DFT results

heavily arsenic-doped 3C-SiC (F-43m, doping concentration 1.8×10²¹ cm⁻³, 3.7% C-site substitution), neutral dopants arranged periodically, fixed undoped r2SCAN cell, without spin-orbit interaction by HSE06 on r2SCAN geometries (remark: not checked against measurements) -> shift on doping of the lowest level into which the valence band edge splits -0.512 eV, spectral weight of the lowest level into which the valence band edge splits 18 %, shift on doping of the second-lowest level into which the valence band edge splits 0.139 eV, spectral weight of the second-lowest level into which the valence band edge splits 80 %
Co atom dissolved interstitially in amorphous Si3N4, Fermi level at the middle of the band gap by r2SCAN (remark: not checked against measurements; a learned potential made the glass; the guest binds to a flaw of the glass in some cells) -> most stable charge state 0.00 e